We ran DFT (r2SCAN) on a Ga atom (bonded to 5 O; to 4 O without the defect; 3.46 Å from the defect) at an O vacancy holding two H (charge 0; as two H on metals; the missing O was bonded to 1 In, 1 Ga and 1 Zn; nearest metals Ga at 1.7 Å, Zn at 2.1 Å, In at 2.3 Å, Ga at 3.3 Å and Ga at 3.7 Å) in amorphous mixed oxide of indium, gallium and zinc in the atomic proportions 1:4:1 (remark: such values missed their lab check; a learned potential made the glass) and found that its nuclear quadrupole coupling constant C_Q of ⁷¹Ga is -22.2 MHz and its electric field gradient asymmetry parameter is 0.27. When O in a subsurface interstitial site below the Al-terminated (110) face of TiAl in the γ phase (indices of the four-atom cell, the most weakly bound atom of an adsorbed layer of 10.2 O atoms/nm² (7 per cell), with the others left on the surface, most stable site 2.15 to 5 Å deep) is calculated with rev-vdW-DF2, the largest shift in a host atom's position caused by all oxygen atoms in the cell is 0.61 Å and the substrate distortion energy E$_{dist}$ per cell from all oxygen atoms combined is 2.12 eV. We ran r2SCAN ΔSCF on a Mo atom (bonded to 2 O at 2.06 to 2.09 Å and 9 Mo at 2.64 to 3.48 Å; bonded to the added O; in the electrode's outer plane) at interstitial O (1.5 Å outside the electrode's outer plane) in a stack of monoclinic HfO2(010) between Mo(110) electrodes with 5.6 more O per nm² (remark: atoms' shifts narrowly missed their lab check; one small model of the interface) and found that its Mo 3d5/2 CEBE (zero at E$_F$, scale calibrated to one measured line) is 228.27 eV and its ΔBE of Mo 3d (reference: mean line inside the electrode, defect absent) is 0.13 eV. When Lu on Hf's site next to Sc on Hf's site in monoclinic HfO2 (space group P21/c) (in its lowest form at each charge) is calculated with DD-r2SCAN (remark: not checked against measurements), the relaxation volume ΔV$_{rel}$ of the 0 charge state is 8.1 Å^3, the formation energy sensitivity to equibiaxial tensile strain in the (001) plane for the defect with charge 0, ∂E$_{form}$/∂ε is -134 meV/% and the strain derivative of the defect formation energy under uniaxial tension along [100], charge state 0 is -84 meV/%. We ran DD-r2SCAN on a Pt$_{\mathrm{Al}}$ center in alpha-Al$_2$O$_3$ (space group R-3c) (net spin moment: 1 μB for charge 0, 2 μB for charge -1) and found that its generalized coordinate change ΔQ, charge states 0/-1 is 2.27 amu^½ Å and its largest atomic displacement between the 0 and -1 charge states is 0.15 Å. When an Al$_{\mathrm{La}}$ center in hexagonal La$_2$O$_3$ (-1 charge state, slightly distorted from C3v to Cs) is calculated with DFT (r2SCAN), the mean Al–O distance (defect Al to 4 O neighbours) is 1.794 Å and the total spin magnetic moment is 1 Bohr magnetons. When the reaction HI* → H* + I* on Mo(110) precovered with 4.5 N(CH3)2 per nm² (1.12 nm² cell) is calculated with RPBE//rev-vdW-DF2 (remark: the layer rearranges into a higher form than its reference, and a lower one may exist; any barrier to entering the layer is left out; the saddle is mainly another motion than the bond's breaking), the TS energy vs. gas-phase reactant is 0.86 eV. When H trapped at a vacancy of Si in Ti3SiC2 (space group P63/mmc) (H next to 3 Ti) is calculated with DFT (r2SCAN), the QTAIM atomic charge q(H) is -0.60 e and the V$_{Bader}$(H) is 7.4 Å^3. When Zn on Mg's site in MgO (space group Fm-3m) (net spin 1 μB at charge +1 and 0 μB at charge 0) is calculated with HISS (remark: such values missed their lab check), the energy of the effective phonon mode at charge +1, 1D configuration coordinate for the +1/0 transition is 54 meV, the relaxation energy in charge state 0, from the equilibrium geometry of charge state +1 is 1.04 eV, the Huang–Rhys factor in charge state 0, starting from the geometry of charge state +1 is 15, the energy of the effective phonon mode at charge 0, 1D configuration coordinate for the +1/0 transition is 61 meV and the PL FWHM (0 K, electron capture, initial charge +1) is 0.67 eV. We ran ωB97M-V/SMD//B3LYP-D4 with 12 explicit outer waters on aqueous [Ba(C2H5O7P2)(H2O)6]⁻ (tricapped trigonal prismatic, singlet, ligand bound by 3 phosphoryl O, protonated at alcohol O and phosphoryl O; ligand, in any protonation state: 1-hydroxyethane-1,1-diphosphonate) and found that its sum of IAO charges on the outer-shell water molecules is -0.11 e. We ran r2SCAN+rVV10 on a loss peak (mostly the bend of OH bonded to Hf and Si) in the infrared difference spectrum (after less before, reacting groups only, field normal to the surface, 20 cm-1 line width) of the step O-HfCl3* + H2 → O-HfHCl2* + HCl (earlier: HfCl4 binds at O-H and loses Cl as HCl) on α-cristobalite SiO2(101) with 4.9 single silanols per nm² (1.6 nm² cell) (remark: not checked against measurements; the product may have lower forms) and found that its lost infrared intensity, normalised to one cell and quoted for a single line of matching height is 120 km/mol. We ran harmonic transition-state theory on rev-vdW-DF2 on the reaction Ni(CH2CHCH2)(Cp)* → Ni(CH2CHCH)(Cp)* + H* on Si-terminated NiSi2(111) precovered with 5.2 H per nm² (A = 1.15 nm²) (remark: this method missed its lab check on clean surfaces' barriers; may be too fast, as any rise to the separated fragments isn't counted) and found that its log10 of the rate constant of the forward reaction in s⁻¹ at 200 °C is 2.2, its log10 of the rate constant of the forward reaction in s⁻¹ at 300 °C is 4.2, its log10 of the rate constant of the forward reaction in s⁻¹ at 400 °C is 5.6 and its common logarithm of the reaction probability per surface collision from the gas phase at 300 °C, layer blocking not included is -1.2.